DFT results

hybrid DFT (HSE06) run on interstitial O near the interface of SiO2 on 4H-SiC(11-20), 1.7 Å into the 4H-SiC from interface 2, bonded to 3 Si at charge +2, bonded to 1 C + 1 Si at charge -2 (remark: one site in one model; one charge is only metastable; includes a wider rearrangement of the stack; this method missed its lab check; includes rebonding) finished: optical transition level for charge -1 → 0 above E_V of 4H-SiC = 0.42 eV, Franck-Condon relaxation energy in charge state 0 after the vertical transition from -1 = 2.76 eV, ΔQ (0/-1) = 7.2 amu^½ Å